Calculated properties

Q: What does r²SCAN+rVV10 give for NbAu$_{2}$ (10-11) on a CaO (100) substrate?
A: The shortest interfacial contact distance is 2.00 Å and the dipole potential step across the interface is 2.80 eV.

Q: What does r²SCAN+rVV10 give for Pd$_{2}$Si (10-10) on a Rb$_{2}$PtS$_{2}$ (011) substrate?
A: The shortest interfacial contact distance is 2.51 Å and the dipole potential step across the interface is 2.95 eV.

Q: What does r²SCAN+rVV10 give for Pm-3m MgPd(110) on F-43m CdS(110)?
A: The shortest interfacial contact distance is 2.48 Å and the dipole potential step across the interface is -0.375 eV.

Q: What does r²SCAN+rVV10 give for PtCoO$_{2}$ (01-12) on a monoclinic ZrO$_{2}$ (11-1) substrate?
A: The shortest interfacial contact distance is 1.86 Å and the dipole potential step across the interface is 0.251 eV.

Q: What does r²SCAN+rVV10 give for TaS$_{2}$ (0001) on a Bi$_{2}$Se$_{3}$ (0001) substrate?
A: The shortest interfacial contact distance is 3.24 Å and the dipole potential step across the interface is 0.330 eV.

Task: estimate the r²SCAN+rVV10 result for TiW (111) [bcc (111)] on a CaMg$_{2}$Sb$_{2}$ (0001) substrate.
Answer: shortest interfacial contact distance 2.76 Å and dipole potential step across the interface 0.510 eV

Q: What does r²SCAN+rVV10 give for LaZn (100) on a KNdS$_{2}$ (10-14) substrate?
A: The shortest interfacial contact distance is 2.32 Å and the dipole potential step across the interface is 1.19 eV.

Task: estimate the r²SCAN+rVV10 result for PtSe$_{2}$ (0001) on an YScO$_{3}$ (110) substrate.
Answer: shortest interfacial contact distance 2.84 Å and dipole potential step across the interface 0.356 eV

Task: estimate the r²SCAN+rVV10 result for TaS$_{2}$ (0001) on a NbO$_{2}$ (100) substrate.
Answer: shortest interfacial contact distance 2.87 Å and dipole potential step across the interface 2.46 eV

Task: estimate the r²SCAN+rVV10 result for YPt$_{3}$ (100) on an AgInO$_{2}$ (01-12) substrate.
Answer: shortest interfacial contact distance 2.15 Å and dipole potential step across the interface -0.659 eV

Task: estimate the r²SCAN+rVV10 result for Pnma SrHfO3(001) on Pn-3m Cu2O(110).
Answer: shortest interfacial contact distance 1.79 Å

Q: What does r²SCAN+rVV10 give for TaN (10-11) (P-6m2) on a ZnAl$_{2}$O$_{4}$ (110) substrate, coincidence cell 2?
A: The shortest interfacial contact distance is 1.96 Å and the dipole potential step across the interface is -0.168 eV.

Task: estimate the r²SCAN+rVV10 result for Pb (100) on a Sb$_{2}$Se$_{3}$ (101) substrate, coincidence cell 2.
Answer: shortest interfacial contact distance 3.06 Å and dipole potential step across the interface -0.659 eV

Task: estimate the r²SCAN+rVV10 result for P-3m1 TiSe2(0001) on P-4m2 InGaAs2(100) [zincblende (110)].
Answer: shortest interfacial contact distance 3.21 Å and dipole potential step across the interface 0.425 eV

Q: What does r²SCAN+rVV10 give for TaAs (101) on a CsICl$_{2}$ (11-20) substrate?
A: The shortest interfacial contact distance is 2.30 Å and the dipole potential step across the interface is -0.0362 eV.

Q: What does r²SCAN+rVV10 give for Al (100) on a ZnGeP$_{2}$ (110) substrate, coincidence cell 2?
A: The shortest interfacial contact distance is 2.41 Å and the dipole potential step across the interface is -0.540 eV.

Task: estimate the r²SCAN+rVV10 result for Pd (100) on a Cu$_{2}$ZnGeSe$_{4}$ (001) substrate.
Answer: shortest interfacial contact distance 2.45 Å and dipole potential step across the interface 0.591 eV

Q: What does r²SCAN+rVV10 give for YSe (100) on a Rb$_{2}$PtC$_{2}$ (10-10) substrate?
A: The shortest interfacial contact distance is 3.41 Å and the dipole potential step across the interface is 0.920 eV.

Q: What does r²SCAN+rVV10 give for Ir (110) on a La$_{2}$Hf$_{2}$O$_{7}$ (110) substrate?
A: The shortest interfacial contact distance is 2.01 Å and the dipole potential step across the interface is 1.80 eV.

Q: What does r²SCAN+rVV10 give for TaTe$_{2}$ (20-1) on a MgAl$_{2}$O$_{4}$ (111) substrate?
A: The shortest interfacial contact distance is 2.64 Å and the dipole potential step across the interface is 1.25 eV.

Q: What does r²SCAN+rVV10 give for C2/m Pt3Si(110) on I-42d CuBS2(101)?
A: The shortest interfacial contact distance is 2.30 Å and the dipole potential step across the interface is 0.769 eV.

Q: What does r²SCAN+rVV10 give for C2/m TaSb2(001) on Cmce BaB2Se6(001)?
A: The shortest interfacial contact distance is 2.48 Å and the dipole potential step across the interface is -0.581 eV.

Q: What does r²SCAN+rVV10 give for TiAl (101) on a SnSe (100) (Pnma) substrate?
A: The shortest interfacial contact distance is 2.43 Å and the dipole potential step across the interface is 0.128 eV.

Task: estimate the r²SCAN+rVV10 result for AuZn (111) on a BaAgP (0001) substrate.
Answer: shortest interfacial contact distance 3.41 Å and dipole potential step across the interface 2.87 eV